Calculated properties

crystal & symmetry & system & method & ionization potential (IP) [eV] \\
\hline
Cu2LiO2 (001) & Pnma, orthorhombic & - & r²SCAN+rVV10 & 4.01 \\
orthorhombic SnCa2 (100) & - & - & DFT (r2SCAN) & 2.68 \\
Gd2O2Se (01-11) & P-3m1, trigonal & - & DFT (r2SCAN) & 4.86 \\
CuYCaAs2 (11-20) & P6_3mc, hexagonal & - & DFT (r2SCAN) & 4.12 \\
PtCa2O4 (201) & Cmmm, orthorhombic & - & DFT (r2SCAN) & 4.17 \\
NbTaO4 (001) & C2/m, monoclinic & - & DFT (r2SCAN) & 5.51 \\
InYS3 (010) & Cmc2_1, orthorhombic & - & r²SCAN+rVV10 & 6.91 \\
TaTiTlO5 (001) & Pnma, orthorhombic & - & DFT (r2SCAN) & 6.00 \\
ZnSr2N2 (110) & I4/mmm, tetragonal & - & DFT (r2SCAN) & 3.24 \\
Li3PS4 & Pmn21 & (110) surface & r²SCAN+rVV10 & 6.00 \\
SnSbSe (100) & C2/m, monoclinic & - & r²SCAN+rVV10 & 4.93 \\
TaLaON2 (110) & Fmmm, orthorhombic & - & DFT (r2SCAN) & 4.82 \\